Simulation summary

| compound | space group | theory | single-crystal elastic constant C44 [GPa] | single-crystal elastic constant C55 [GPa] | single-crystal elastic constant C66 [GPa] | single-crystal elastic constant C15 [GPa] | single-crystal elastic constant C25 [GPa] | single-crystal elastic constant C35 [GPa] |
|---|---|---|---|---|---|---|---|---|
| Zr2Au | C2/m, No. 12 | DFT (r2SCAN) | 32.9 | 54.7 | 59.3 | -6.9 | 12.1 | -6.8 |